{"formula": "adsorbed Fe monomer on ML 1T-HfS2", "xc": "rev-vdW-DF2", "remark": "the same calculation in r2SCAN+rVV10 missed its lab check on barriers", "lowest-barrier direction's hop activation energy [eV]": 1.247}